GaBiAg$_2$Se$_4$ (space group I$\bar{4}$, No. 82)
functional: RS-DDH+SOC
calculated band-gap energy: 1.3 eV

IrRhZnAl (space group F-43m), -2.4% biaxial strain in the (110) plane, other dimensions held
functional: LDA (VWN)
near-Fermi-level density of states (DOS, window half-width ≈ 0.2 eV): 0.240 states/eV per atom
mean Fermi speed: 9.329 10⁵ m/s

SnGeSi$_2$O$_8$ (space group Immm, No. 71)
functional: WC
formation energy: -2.1 eV per atom

YBiF$_6$ (space group Fm$\bar{3}$m, No. 225)
functional: optB88-vdW
remark: doubtful
reciprocal of the direction-averaged inverse hole effective mass: 0.770 m_0

PbGe$_2$Si$_5$ (space group I$\bar{4}$2m, No. 121)
functional: vdW-DF-C09
cell volume per atom: 23 Å3/atom

Ta2WRu (space group F-43m)
functional: DFT-PBEsol
cell volume per atom: 16 Å3/atom

Ti$_2$N (space group Pmmn, No. 59), same cell size and shape as Mo$_2$N
functional: DFT-r2SCAN
near-Fermi-level density of states (DOS, window half-width ≈ 0.2 eV): 0.869 states/eV per atom
direction-averaged Drude plasma frequency: 3.767 eV
(ρλ)_avg over directions: 10.20 10⁻¹⁶ Ω m²

RuNi$_2$Mo (space group P4/mmm, No. 123)
functional: DFT-PBEsol
elastic Debye temperature θ$_D$: 475.1 K

Al4PAs2Sb (space group I-4)
functional: DFT-HSE06
mass density: 3.590 g/cm³
⟨d$_{NN}$⟩: 2.449 Å
a-axis lattice constant: 5.751 Å
unit-cell parameter c: 11.48 Å
average distance between Al and its 4 nearest neighbours: 2.491 Å

LaIBr$_2$ (space group Cmc2$_1$, No. 36), uniaxial strain ∥ [100]: -1%
functional: CHGNet 0.3.0+D3(BJ) (machine-learned potential)
remark: doubtful: it relaxed to a cell whose proportions differ from the given one's by over 8%
cell volume per atom: 32 Å3/atom

Cu5Ga (space group Cmmm), +2% biaxial strain in the (001) plane
functional: DFT-PBEsol
remark: doubtful
E(ε) − E(0): 4.363 meV/atom

Pb$_2$SiGe$_3$ (space group P3m1, No. 156)
functional: DFT-PBEsol
cell volume per atom: 28 Å3/atom

Zn$_3$BeS$_4$ (space group P$\bar{4}$3m, No. 215)
functional: DFT-r2SCAN
cell volume per atom: 18 Å3/atom

TiHfCN (space group Pmma, No. 51)
functional: PET-MAD-S 1.6 (machine-learned potential)
lowest zone-centre optic mode frequency (negative when imaginary): 138.5 1/cm

V$_3$HfP$_2$ (space group I4mm, No. 107), biaxial ε$_∥$ = +0.75%, (110) plane
functional: DFT-HSE06
cell volume per atom: 14 Å3/atom

K3SbTe4 (space group I-43m)
functional: DFT-PBEsol
remark: without LO-TO splitting
top zone-centre optical mode: 183 1/cm

ZnAg$_2$SiSSe$_3$ (space group Cm, No. 8), biaxial ε$_∥$ = -1.6%, (100) plane
functional: DFT-PBEsol
cell volume per atom: 22 Å3/atom

CuAl2AsS2 (space group I-4m2)
functional: DFT-PBEsol
electron effective mass m*: 0.26 m_0

MoVSb$_4$ (space group Cm, No. 8)
functional: OFR2
cell volume per atom: 21 Å3/atom

Ge$_2$Sn$_4$SiC (space group Amm2, No. 38)
functional: PET-MAD-S 1.6 (machine-learned potential)
lowest zone-centre optic mode frequency (negative when imaginary): 45.04 1/cm

InScTe$_3$ (space group P2$_1$/m, No. 11)
functional: PET-MAD-S 1.6+D3(BJ) (machine-learned potential)
lowest zone-centre optic mode frequency (negative when imaginary): 23.86 1/cm

ReKCl$_6$ (space group R$\bar{3}$, No. 148)
functional: DFT-r2SCAN
lowest zone-centre optic mode frequency (negative when imaginary): 43.75 1/cm

Cu$_2$BaO$_2$ (space group I4$_1$/amd, No. 141)
functional: DFT-HSE06
calculated band-gap energy: 2.7 eV

FeInNAs (space group R3m, No. 160)
functional: DFT-PBEsol
net magnetization: 0.3 μB per atom